First-principles data

When gamma-N₄Si₃ is calculated with PBEsol, the ΔE (vs. P31c phase) is 77.65 meV per atom.